rhombohedral Sr2NCl in R-3m
functional: optB86b-vdW
magnetic moment per atom: 0.00 Bohr magnetons per atom

monoclinic Zn4V2O9 in P21
functional: r2SCAN+U
magnetic moment per atom: 0.00 Bohr magnetons per atom

orthorhombic Y3AlO6 in Pnnm
functional: DFT (r2SCAN)
magnetic moment per atom: 0.00 Bohr magnetons per atom

VCoSi in Pnma
functional: DFT (r2SCAN)
magnetic moment per atom: 0.00 Bohr magnetons per atom

orthorhombic ScSe3 in Cmcm
functional: optB86b-vdW
magnetic moment per atom: 0.00 Bohr magnetons per atom

rhombohedral K3Cu3P2 in R-3m
functional: DFT (r2SCAN)
magnetic moment per atom: 0.00 Bohr magnetons per atom

huntite-type YGa3(BO3)4 in R32
functional: r2SCANh
magnetic moment per atom: 0.00 Bohr magnetons per atom

orthorhombic BaAu2P4 in Fddd
functional: DFT (r2SCAN)
magnetic moment per atom: 0.00 Bohr magnetons per atom

monoclinic Ti5Se8 in C2/m
functional: r2SCAN+rVV10
remark: the magnetic order is undecided
magnetic moment per atom: 0.00 Bohr magnetons per atom

double perovskite Sr2MgWO6 in I4/m
functional: DFT (r2SCAN)
magnetic moment per atom: 0.00 Bohr magnetons per atom

rhombohedral ZnInAsTe in R3m
functional: HSEsol
magnetic moment per atom: 0.00 Bohr magnetons per atom

Ca3TlN in Pm-3m
functional: DFT (r2SCAN)
magnetic moment per atom: 0.00 Bohr magnetons per atom

rhombohedral Sr2Au6Ge3 in R-3c
functional: DFT (r2SCAN)
magnetic moment per atom: 0.00 Bohr magnetons per atom

monoclinic Nd5Ga2 in C2/c
functional: DFT (r2SCAN)
remark: 4f moments left out
magnetic moment per atom: 0.42 Bohr magnetons per atom

hexagonal SrNi2Ir3 in P6/mmm
functional: DFT (r2SCAN)
magnetic moment per atom: 0.00 Bohr magnetons per atom

Ga2Ti2O7 in P-1
functional: DFT (r2SCAN)
magnetic moment per atom: 0.00 Bohr magnetons per atom

Sr3Pd2P3 in Cmcm
functional: DFT (r2SCAN)
magnetic moment per atom: 0.00 Bohr magnetons per atom

orthorhombic Pr3GaSe2 in Immm
functional: DFT (r2SCAN)
remark: 4f moments left out
magnetic moment per atom: 0.00 Bohr magnetons per atom

tetragonal CuZn2BO4 in I-42m
functional: hybrid DFT (HSE06)
magnetic moment per atom: 0.00 Bohr magnetons per atom

rhombohedral CePa2O7 in R-3m
functional: r2SCAN+rVV10
magnetic moment per atom: 0.00 Bohr magnetons per atom

Ta2Ge in I4/mcm
functional: r2SCAN+rVV10
magnetic moment per atom: 0.00 Bohr magnetons per atom

zinc-blende Sn0.5Ge0.5
functional: r2SCAN+rVV10
magnetic moment per atom: 0.00 Bohr magnetons per atom

rhombohedral ordered PbTe0.5S0.5 in R-3m
functional: hybrid DFT (HSE06)
magnetic moment per atom: 0.00 Bohr magnetons per atom

monoclinic Ba5SrO6 in C2/m
functional: DFT (r2SCAN)
magnetic moment per atom: 0.00 Bohr magnetons per atom